Simulation summary

Q: What does DFT-PBEsol give for CuGe2As3 in Cc?
A: The shear modulus is 37 GPa and the Young's modulus is 95 GPa.

Q: What does r²SCAN+rVV10 give for CuAlTeS in I212121?
A: The density is 4.65 g/cm³, the energy above competing phases is 71 meV/atom and the cohesive energy is 3.97 eV/atom.

Q: What does RPBE give for the ZrMn6Ge6(20-21) surface in P6/mmm?
A: The surface energy is 1.5 J/m2.

Task: estimate the DFT-r2SCAN result for LaNdAl6 in P-6m2.
Answer: bulk modulus 67 GPa

Task: estimate the DFT-PBEsol result for CrZr31N32 in Pm-3m.
Answer: density 7.38 g/cm³, energy above competing phases 22 meV/atom and states at Fermi level 0.32 per eV per atom

Task: estimate the RPBE result for the Heusler Co2MnGe(331) surface.
Answer: work function 4.2 eV

Task: estimate the DFT-r2SCAN result for the FeZn(101) surface in P4/mmm.
Answer: work function 4.7 eV

Task: estimate the DFT-r2SCAN result for BaBi2O6 in P-31m.
Answer: magnetic moment 0.0 μB/atom